Task: estimate the DFT-r2SCAN result for PtCu [P-6m2].
Answer: permittivity at 633 nm (ε1) -9.8 and permittivity at 633 nm (ε2) 18

Q: What does DFT-r2SCAN give for monoclinic RbLiF$_{3}$ [P2$_{1}$/c]?
A: The electron density of states mass is 38 m_e, the effective density of conduction states at 300 K is 5.8e+21 per cm³, the distance to the next conduction band is 0.00 eV, the hole mass is 8.2 m_e, the hole density of states mass is 19 m_e and the effective density of valence states at 300 K is 2e+21 per cm³.